Computed values

According to rev-vdW-DF2, a sheet of CrTaTe4 (chromium tantalum telluride) in Pmn2_1 (1 layer) has an electronic DOS in a window of about ±0.2 eV centered on the Fermi energy of 0.311 states/eV per atom, a spin polarization around the Fermi energy of -33.58 % and a largest on-site spin moment of 2.676 μB.
At the GGA-PBE level, Ge2PbSi in Pmn2_1 shows an electronic DOS in a window of about ±0.2 eV centered on the Fermi energy of 0.108 states/eV per atom.
According to vdW-DF-C09, a (100)-oriented surface of FeB-type SiTi (12.9 Å film) has an electronic DOS in a window of about ±0.2 eV centered on the Fermi energy of 0.526 states/eV per atom.
At the DFT-LDA level, CuCrTe2 (copper chromium telluride) in P-4m2 shows an electronic DOS in a window of about ±0.2 eV centered on the Fermi energy of 0.587 states/eV per atom, an average Fermi velocity of 3.267 10⁵ m/s, a spin polarization around the Fermi energy of 99.97 % and a largest on-site spin moment of 3.400 μB.